{"compound": "TaPtZn2", "space_group": "P4mm", "method": "r²SCAN+SOC", "volume [Å³/atom]": 14.9}
{"compound": "YTiPO", "space_group": "P4/nmm", "method": "rSCAN", "formation energy [eV/atom]": -2.36}
{"compound": "TaMo2W3", "space_group": "P4/mmm", "system": "on the lattice of TaNb2W3", "method": "DFT-HSE06", "density of states within about 0.2 eV of the Fermi level [states/eV per atom]": 0.331}
{"compound": "Ag1 Ga1 Sc1", "space_group": "P-6m2", "system": "ε_[1-100] = -0.75%, uniaxial", "method": "DFT (LDA)", "volume [Å³/atom]": 17.2}